When the (110) facet of zinc-blende GaAs (F-43m) (12.2-Å-thick slab) is calculated with GGA-PBEsol, the computed energy band gap is 0.9 eV. When bulk GaAs (zincblende, F-43m) is measured, the band gap is 1.43 eV.

We ran GGA-PBEsol on a 2D sheet of Mo1 Se2 and found that its computed energy band gap is 1.5 eV.

We ran r²SCAN on the (0001) facet of corundum-type In2O3 (R-3c) (9.7-Å-thick slab) and found that its computed energy band gap is 1.9 eV. As measured, bulk In2O3 (corundum type, R-3c) has a band gap of 3.0 eV (approximate).

We ran r2SCAN+D3(BJ) on Bi1 Sb1 Se1 Te2 (P21/m) and found that its computed energy band gap is 0.4 eV.

We ran optB88-vdW on rhombohedral Sb2Se3 (R-3m) and found that its computed energy band gap is 0.0 eV. As measured, Sb2Se3 (Pnma) has a band gap of 1.18 eV (298 K).

When the (100) facet of Al4 Ni1 Zn1 (I422) (12.1-Å-thick slab) is calculated with r²SCAN, the computed energy band gap is 0.0 eV.

We ran r²SCAN on the (100) surface of In2GaAs2Sb (Imm2) (8.6 Å film) and found that its computed energy band gap is 1.3 eV.

When a sheet of Si4H is calculated with LDA (VWN), the computed energy band gap is 0.9 eV.

When a 2D sheet of Bi1 Nb1 S2 Se2 (Pm) (3-layer stack) is calculated with r2SCAN+rVV10, the computed energy band gap is 0.2 eV.

When NiPdGeSi (Pm) is calculated with RPBE, the computed energy band gap is 0.0 eV.

When a 2D sheet of Bi2 Sb2 Se1 Te5 (Cm) (2-layer stack) is calculated with PBE+D3(BJ), the computed energy band gap is 0.4 eV.

When a 2D sheet of Br3 Cl1 Cr4 O4 is calculated with r²SCAN, the computed energy band gap is 1.5 eV.